DFT results

[r2SCAN] amorphous In-Ga oxide (In:Ga = 1:5), O atom (bonded to 1 In and 2 Ga; 3.51 Å from the defect) at interstitial H (charge -1; as a hydroxyl; nearest metals Ga at 2.2 Å, Ga at 2.4 Å, In at 2.7 Å, In at 3.0 Å and Ga at 3.2 Å) (remark: such values missed their lab check; a learned potential made the glass; metals trap two of the electrons, and in HSE06 such forms are almost never as stable as charge +1; includes a lasting rearrangement of the glass): quadrupole coupling C_Q of ¹⁷O = 3.44 MHz, field-gradient asymmetry η = 0.54
[r²SCAN with semicore states] amorphous In-Ga oxide (In:Ga = 1:2), O atom (bonded to 2 In and 1 Ga at 1.81 to 2.35 Å), defect-free, quenched sample 7 (remark: such values missed their lab check; a learned potential made the glass; the sign means little, as η is near 1): quadrupole coupling C_Q of ¹⁷O = 4.64 MHz